Relaxed structures from a DFT study of Ni on Si's site at the Si core of the 90° Shockley partial in SiC (F-43m)

They can include metastable forms and reference structures, such as a clean host or a free molecule. Learned potentials proposed many of the starting structures, and made any amorphous part.

The defect in the dipole's cell (C288NiSi287, charge -2, net moment 2 μB), relaxed in r2SCAN:
576
Lattice="15.0888 -15.1411 0.0158 16.9147 15.1411 -0.0209 0 0 12.3218" pbc="T T T"
Si 17.467 -12.285 0.013
C 12.054 -10.417 0.011
Si 13.837 -9.778 0.01
C 8.442 -7.882 0.018
C 13.822 -7.885 0.007
Si 15.607 -7.253 0.006
Si 10.241 -7.24 0.006
C 15.643 -5.365 0.005
C 20.925 -5.378 0.006
Si 22.697 -4.785 0.022
Si 6.616 -4.68 0.015
Si 12.089 -4.715 0.003
Si 17.428 -4.732 0.003
C 22.751 -2.899 0.024
C 27.847 -2.918 0.007
C 6.553 -2.787 0.012
C 12.19 -2.827 0.002
C 17.535 -2.845 0
Si 2.889 -2.192 0.011
Si 14.024 -2.201 0.003
C 2.631 -0.305 0.03
C 14.275 -0.317 0.004
Si 0.824 0.322 0.003
Si 6.144 0.387 0.018
C 16.27 2.211 -0.002
C 27.267 2.157 0.006
Si 18.072 2.842 -0.006
Si 29.044 2.829 -0.006
Si 12.787 2.872 0
C 12.851 4.746 0.004
C 18.152 4.735 0.001
C 23.548 4.684 0.029
Si 25.35 5.334 0.005
Si 9.343 5.377 -0.007
Si 14.618 5.365 0.002
Si 19.948 5.357 0.005
C 9.34 7.239 -0.002
C 14.632 7.248 0.006
C 19.969 7.258 0.003
Si 11.103 7.847 0.021
Si 16.399 7.884 0
Si 21.76 7.895 0.008
C 11.082 9.713 0.047
C 16.366 9.774 -0.004
C 21.741 9.798 -0.003
Si 12.828 10.352 0.006
Si 18.133 10.411 -0.007
C 18.039 12.301 -0.015
Si 14.473 12.906 -0.017
Si 10.803 0.466 0.101
Si 23.539 2.758 0.065
Si 24.521 -2.324 0.171
C 25.056 -0.499 0.606
Ni 8.754 0.392 1.195
C 26.592 -0.495 1.316
C 13.054 -12.937 1.546
Si 14.818 -12.296 1.55
C 14.739 -10.407 1.549
C 20.033 -10.365 1.532
Si 16.508 -9.771 1.548
C 11.13 -7.89 1.549
C 16.49 -7.885 1.546
C 21.775 -7.88 1.538
Si 12.928 -7.253 1.549
Si 18.26 -7.248 1.544
C 12.965 -5.356 1.548
C 18.29 -5.368 1.543
Si 20.063 -4.75 1.545
Si 9.369 -4.661 1.518
Si 14.769 -4.729 1.546
C 20.147 -2.867 1.539
C 14.876 -2.84 1.546
C 9.414 -2.748 1.462
Si 11.311 -2.157 1.527
Si 16.689 -2.205 1.538
C 22.169 -0.38 1.489
C 16.929 -0.318 1.523
Si 13.45 0.329 1.544
Si 18.752 0.312 1.497
Si 30.179 0.311 1.51
C 3.269 2.23 1.533
C 13.627 2.216 1.538
C 18.956 2.201 1.527
C 8.433 2.349 1.506
Si 15.41 2.845 1.538
Si 20.789 2.806 1.532
Si 4.997 2.904 1.519
Si 10.155 2.906 1.546
C 15.489 4.734 1.541
C 20.845 4.712 1.543
C 26.243 4.665 1.54
C 10.22 4.782 1.539
Si 6.703 5.398 1.51
Si 11.979 5.369 1.546
Si 17.27 5.366 1.54
C 17.291 7.26 1.541
Si 13.746 7.868 1.548
Si 19.073 7.893 1.541
C 13.716 9.748 1.548
C 19.046 9.791 1.536
Si 15.465 10.394 1.536
Si 20.83 10.438 1.536
C 15.375 12.281 1.524
Si 17.116 12.931 1.523
C 16.894 14.822 1.516
Si 11.131 -9.804 1.553
Si 23.546 -7.296 1.55
Si 7.546 -7.227 1.561
C 23.541 -5.445 1.559
C 7.552 -5.3 1.551
Si 25.29 -4.84 1.625
C 3.838 -2.806 1.556
Si 21.92 -2.27 1.553
Si 26.965 -2.331 1.555
Si 5.636 -2.136 1.57
C 11.67 -0.294 1.561
C 5.376 -0.249 1.601
Si 3.512 0.346 1.557
Si 26.267 2.728 1.552
Si 22.652 5.332 1.568
C 11.989 7.239 1.557
C 22.667 7.254 1.55
C 25.263 -2.995 1.715
C 24.381 2.108 1.657
Si 23.916 0.234 1.868
Si 8.621 -2.089 3.042
C 9.135 -0.316 3.046
C 29.281 -0.337 3.01
Si 21.334 0.271 3.018
Si 27.403 0.264 2.963
Si 7.589 2.95 3.017
C 15.718 -12.927 3.088
Si 17.472 -12.287 3.091
C 12.05 -10.425 3.089
C 17.396 -10.402 3.087
Si 13.834 -9.782 3.087
Si 19.153 -9.76 3.081
C 8.442 -7.886 3.098
C 13.823 -7.89 3.086
C 19.13 -7.886 3.083
Si 15.606 -7.255 3.085
Si 20.894 -7.272 3.08
Si 10.238 -7.232 3.087
C 15.644 -5.367 3.084
C 20.901 -5.413 3.085
C 10.259 -5.312 3.078
Si 22.667 -4.845 3.092
Si 12.078 -4.703 3.087
Si 17.428 -4.732 3.082
Si 6.658 -4.632 3.097
C 22.674 -3.018 3.089
C 27.85 -2.904 3.102
C 12.16 -2.807 3.091
C 17.532 -2.847 3.078
C 6.65 -2.674 3.099
Si 2.878 -2.195 3.087
Si 14.013 -2.194 3.085
Si 19.319 -2.221 3.076
C 2.637 -0.304 3.08
C 14.269 -0.31 3.093
C 19.542 -0.333 3.054
Si 0.834 0.323 3.067
Si 16.086 0.322 3.075
Si 10.818 0.351 3.096
C 11.016 2.239 3.075
C 16.277 2.211 3.074
C 21.655 2.159 3.095
C 27.243 2.162 3.065
C 5.824 2.356 3.077
Si 18.079 2.84 3.071
Si 29.033 2.818 3.06
Si 12.777 2.85 3.081
C 12.846 4.735 3.085
C 18.157 4.736 3.077
C 23.545 4.682 3.129
C 7.572 4.815 3.057
Si 25.35 5.329 3.087
Si 9.34 5.393 3.071
Si 14.615 5.359 3.083
Si 19.954 5.359 3.082
C 14.63 7.244 3.085
C 9.338 7.252 3.083
C 19.977 7.266 3.08
Si 11.106 7.843 3.101
Si 16.397 7.882 3.081
Si 21.772 7.907 3.086
C 11.091 9.699 3.129
C 16.363 9.771 3.077
C 21.765 9.829 3.077
Si 12.827 10.356 3.094
Si 18.129 10.408 3.074
C 18.032 12.298 3.064
Si 14.468 12.916 3.055
Si 6.05 0.508 3.212
Si 23.528 2.76 3.185
Si 24.355 -2.347 3.268
C 23.844 -0.513 3.731
Si 8.128 0.507 4.287
C 22.302 -0.5 4.403
C 26.735 -0.381 4.548
C 13.039 -12.94 4.622
Si 14.811 -12.301 4.627
C 14.734 -10.411 4.628
C 20.026 -10.36 4.633
Si 11.149 -9.782 4.631
Si 16.504 -9.773 4.626
C 11.141 -7.88 4.625
C 16.487 -7.888 4.626
C 21.774 -7.872 4.625
Si 18.257 -7.252 4.622
Si 23.545 -7.284 4.637
Si 7.544 -7.231 4.639
Si 12.934 -7.249 4.625
C 12.971 -5.355 4.621
C 18.285 -5.373 4.623
C 23.543 -5.427 4.645
C 7.551 -5.306 4.636
Si 20.057 -4.762 4.622
Si 9.369 -4.669 4.632
Si 14.772 -4.728 4.622
C 20.132 -2.889 4.62
C 3.81 -2.831 4.625
C 9.406 -2.758 4.638
C 14.882 -2.841 4.619
Si 21.902 -2.326 4.611
Si 26.96 -2.273 4.632
Si 16.691 -2.203 4.618
Si 5.583 -2.144 4.627
Si 11.294 -2.145 4.649
C 16.929 -0.318 4.613
Si 3.429 0.336 4.642
Si 13.435 0.336 4.646
Si 18.732 0.316 4.599
Si 30.157 0.309 4.569
C 3.253 2.23 4.623
C 13.64 2.221 4.62
C 18.945 2.207 4.615
C 8.436 2.328 4.569
Si 15.42 2.844 4.616
Si 20.769 2.821 4.62
Si 26.337 2.807 4.638
Si 4.982 2.91 4.62
Si 10.192 2.901 4.602
C 15.494 4.735 4.621
C 20.838 4.722 4.627
C 26.278 4.709 4.623
C 10.214 4.771 4.612
Si 22.645 5.342 4.649
Si 6.696 5.407 4.597
Si 11.981 5.367 4.626
Si 17.274 5.364 4.619
C 11.987 7.237 4.639
C 17.29 7.257 4.62
C 22.664 7.259 4.631
Si 13.748 7.865 4.627
Si 19.071 7.887 4.62
C 13.718 9.742 4.628
C 19.039 9.781 4.614
Si 15.465 10.396 4.616
Si 20.819 10.424 4.615
C 15.373 12.286 4.602
Si 17.115 12.932 4.601
C 16.894 14.824 4.581
Si 25.3 -4.827 4.684
C 25.278 -2.974 4.74
C 5.171 -0.282 4.675
C 11.609 -0.265 4.686
C 24.555 2.142 4.742
Si 24.987 0.26 4.954
C 7.803 -0.288 5.992
Si 21.506 0.262 6.048
Si 8.323 -2.139 6.1
C 19.628 -0.335 6.1
C 29.364 -0.34 6.126
Si 27.569 0.263 6.081
C 21.686 2.16 6.137
C 5.87 2.259 6.148
Si 7.587 2.938 6.106
C 7.574 4.797 6.133
Si 9.341 5.387 6.148
C 18.033 12.299 6.147
Si 14.474 12.907 6.144
C 15.707 -12.927 6.17
Si 17.458 -12.284 6.171
C 12.054 -10.418 6.172
C 17.392 -10.396 6.169
Si 13.837 -9.779 6.171
Si 19.146 -9.739 6.162
C 8.443 -7.884 6.179
C 13.823 -7.886 6.167
C 19.133 -7.865 6.164
Si 15.607 -7.253 6.166
Si 10.243 -7.244 6.167
Si 20.903 -7.248 6.163
C 15.643 -5.364 6.165
C 20.924 -5.375 6.167
C 10.276 -5.34 6.156
Si 22.697 -4.784 6.183
Si 6.604 -4.694 6.173
Si 12.091 -4.715 6.162
Si 17.428 -4.73 6.163
C 22.751 -2.897 6.185
C 27.847 -2.917 6.168
C 6.524 -2.806 6.169
C 12.198 -2.827 6.158
C 17.535 -2.843 6.159
Si 2.879 -2.194 6.172
Si 14.033 -2.197 6.161
Si 19.33 -2.217 6.151
C 2.615 -0.308 6.189
C 14.304 -0.315 6.162
Si 0.815 0.321 6.163
Si 16.092 0.322 6.151
Si 6.046 0.36 6.181
C 16.279 2.212 6.158
C 27.267 2.156 6.166
C 11.076 2.349 6.156
Si 18.077 2.843 6.155
Si 23.539 2.758 6.226
Si 29.045 2.828 6.155
Si 12.826 2.896 6.159
C 18.154 4.736 6.161
C 23.548 4.683 6.19
C 12.868 4.765 6.166
Si 25.35 5.332 6.166
Si 14.63 5.376 6.163
Si 19.949 5.356 6.166
C 9.338 7.245 6.159
C 14.637 7.256 6.167
C 19.967 7.255 6.164
Si 11.103 7.85 6.18
Si 16.402 7.887 6.161
Si 21.757 7.889 6.168
C 11.082 9.715 6.208
C 16.365 9.775 6.157
C 21.732 9.789 6.159
Si 12.828 10.354 6.166
Si 18.131 10.41 6.154
Si 24.521 -2.323 6.332
Si 10.923 0.497 6.277
C 25.057 -0.499 6.767
Si 8.822 0.505 7.307
C 26.592 -0.494 7.477
C 9.415 -2.742 7.613
C 8.449 2.32 7.627
C 13.053 -12.937 7.709
Si 14.816 -12.296 7.712
C 14.738 -10.408 7.711
C 20.026 -10.36 7.691
Si 11.132 -9.806 7.714
Si 16.506 -9.77 7.709
C 11.132 -7.894 7.71
C 16.489 -7.884 7.707
C 21.772 -7.875 7.699
Si 12.93 -7.255 7.709
Si 23.544 -7.292 7.712
Si 7.546 -7.229 7.721
Si 18.259 -7.247 7.705
C 12.968 -5.357 7.707
C 18.289 -5.366 7.704
C 23.541 -5.443 7.72
C 7.553 -5.3 7.71
Si 9.373 -4.665 7.671
Si 14.771 -4.728 7.706
Si 20.062 -4.748 7.707
C 20.146 -2.865 7.7
C 3.826 -2.813 7.717
C 14.881 -2.838 7.707
Si 21.919 -2.269 7.714
Si 26.966 -2.33 7.716
Si 11.341 -2.153 7.682
Si 16.693 -2.203 7.699
Si 5.613 -2.141 7.73
C 22.168 -0.379 7.65
C 11.762 -0.299 7.738
C 16.936 -0.317 7.688
Si 3.479 0.343 7.723
Si 13.503 0.326 7.713
Si 18.755 0.313 7.66
Si 30.178 0.311 7.673
C 3.256 2.23 7.693
C 13.65 2.22 7.701
C 18.959 2.202 7.69
Si 26.267 2.728 7.714
Si 15.425 2.848 7.701
Si 20.79 2.807 7.694
Si 4.978 2.91 7.676
Si 10.2 2.944 7.684
C 15.496 4.737 7.703
C 20.846 4.712 7.704
C 26.243 4.665 7.701
C 10.219 4.797 7.699
Si 22.652 5.331 7.729
Si 6.693 5.408 7.669
Si 11.988 5.378 7.705
Si 17.275 5.368 7.702
C 11.989 7.244 7.718
C 17.292 7.26 7.702
C 22.668 7.253 7.711
Si 13.748 7.871 7.708
Si 19.072 7.892 7.702
C 13.716 9.75 7.71
C 19.043 9.788 7.697
Si 15.465 10.395 7.698
Si 20.825 10.433 7.697
C 15.374 12.281 7.686
Si 17.115 12.931 7.686
C 16.893 14.822 7.681
Si 25.29 -4.839 7.787
C 5.314 -0.256 7.767
C 24.381 2.108 7.818
C 25.263 -2.995 7.876
Si 23.916 0.234 8.029
C 9.115 -0.28 9.01
Si 27.403 0.264 9.125
C 17.395 -10.401 9.249
Si 13.834 -9.783 9.25
Si 19.15 -9.758 9.244
C 13.823 -7.89 9.248
C 19.129 -7.885 9.244
Si 15.606 -7.255 9.247
Si 20.893 -7.27 9.243
Si 10.239 -7.233 9.246
C 15.644 -5.367 9.246
C 20.901 -5.412 9.246
C 10.262 -5.312 9.232
Si 12.083 -4.707 9.246
Si 17.428 -4.732 9.244
C 17.532 -2.846 9.241
Si 14.023 -2.193 9.249
Si 19.32 -2.22 9.238
Si 8.615 -2.102 9.185
C 19.543 -0.332 9.218
C 29.281 -0.337 9.173
Si 0.832 0.323 9.236
Si 10.871 0.343 9.235
Si 16.098 0.322 9.247
Si 21.334 0.271 9.181
C 11.015 2.237 9.218
C 16.281 2.212 9.241
C 27.243 2.162 9.226
C 5.813 2.364 9.223
Si 18.082 2.841 9.235
Si 29.033 2.818 9.223
Si 12.786 2.851 9.235
Si 7.572 2.955 9.172
C 12.846 4.734 9.243
C 18.158 4.737 9.24
C 7.575 4.811 9.2
Si 25.351 5.33 9.249
Si 9.339 5.398 9.235
Si 14.617 5.36 9.242
Si 19.955 5.36 9.244
C 14.63 7.244 9.246
C 9.337 7.254 9.244
C 19.978 7.267 9.242
Si 16.397 7.882 9.242
Si 21.773 7.908 9.247
C 16.363 9.771 9.238
C 21.767 9.832 9.237
Si 18.129 10.408 9.236
C 18.032 12.298 9.227
Si 14.468 12.916 9.218
C 15.717 -12.927 9.252
Si 17.469 -12.286 9.256
C 12.051 -10.425 9.251
C 8.443 -7.885 9.258
Si 22.666 -4.844 9.254
Si 6.659 -4.632 9.255
C 22.674 -3.017 9.25
C 27.85 -2.904 9.264
C 12.171 -2.811 9.251
C 6.654 -2.667 9.251
Si 2.878 -2.194 9.254
C 2.635 -0.304 9.256
C 14.292 -0.31 9.272
Si 6.02 0.512 9.348
C 21.656 2.16 9.258
Si 23.528 2.76 9.347
C 23.545 4.683 9.29
Si 11.106 7.844 9.264
C 11.091 9.699 9.291
Si 12.827 10.356 9.256
Si 24.355 -2.347 9.429
C 23.844 -0.513 9.892
Si 8.122 0.517 10.331
C 22.303 -0.5 10.565
C 26.734 -0.381 10.709
Si 30.158 0.308 10.733
C 8.424 2.327 10.69
C 16.894 14.824 10.747
C 13.04 -12.94 10.785
Si 14.812 -12.301 10.79
C 14.735 -10.411 10.791
C 20.029 -10.359 10.792
Si 11.149 -9.781 10.792
Si 16.505 -9.773 10.79
C 11.14 -7.877 10.786
C 16.487 -7.888 10.788
C 21.776 -7.877 10.782
Si 18.257 -7.252 10.785
Si 23.546 -7.285 10.801
Si 7.546 -7.227 10.799
Si 12.934 -7.248 10.787
C 12.971 -5.355 10.784
C 18.285 -5.374 10.785
C 23.543 -5.428 10.806
C 7.555 -5.299 10.795
Si 20.057 -4.763 10.785
Si 25.3 -4.828 10.846
Si 9.374 -4.665 10.784
Si 14.772 -4.729 10.785
C 20.133 -2.889 10.782
C 3.825 -2.822 10.786
C 14.882 -2.843 10.785
C 9.425 -2.749 10.773
Si 21.902 -2.326 10.772
Si 26.96 -2.273 10.793
Si 11.299 -2.164 10.805
Si 16.692 -2.204 10.782
Si 5.606 -2.13 10.796
C 5.209 -0.268 10.848
C 11.556 -0.278 10.846
C 16.932 -0.318 10.783
Si 3.452 0.34 10.813
Si 13.421 0.334 10.807
Si 18.734 0.316 10.765
C 3.26 2.232 10.784
C 13.623 2.217 10.783
C 18.945 2.207 10.779
Si 15.412 2.842 10.779
Si 20.77 2.822 10.783
Si 26.337 2.808 10.799
Si 4.989 2.913 10.784
Si 10.174 2.895 10.751
C 15.489 4.733 10.782
C 20.839 4.723 10.789
C 26.278 4.71 10.784
C 10.211 4.764 10.768
Si 22.646 5.344 10.81
Si 6.702 5.4 10.759
Si 11.977 5.362 10.786
Si 17.271 5.364 10.781
C 11.986 7.232 10.799
C 17.29 7.257 10.781
C 22.666 7.262 10.792
Si 13.746 7.862 10.788
Si 19.072 7.889 10.781
C 13.718 9.74 10.789
C 19.043 9.784 10.775
Si 15.464 10.395 10.777
Si 20.826 10.43 10.776
C 15.373 12.286 10.764
Si 17.116 12.932 10.764
C 25.278 -2.975 10.901
C 24.555 2.142 10.903
Si 24.987 0.26 11.115
C 7.928 -0.299 11.97
Si 8.369 -2.109 12.249
Si 21.507 0.262 12.21
Si 27.568 0.263 12.243
C 15.714 -12.927 12.332
C 17.396 -10.397 12.33
Si 19.151 -9.742 12.326
C 19.136 -7.867 12.326
Si 20.906 -7.253 12.324
C 10.272 -5.333 12.316
Si 19.33 -2.218 12.314
C 19.63 -0.336 12.263
C 29.363 -0.34 12.287
Si 16.078 0.321 12.314
C 21.687 2.16 12.299
C 5.882 2.267 12.305
C 11.016 2.305 12.314
Si 7.613 2.911 12.292
C 7.579 4.789 12.286
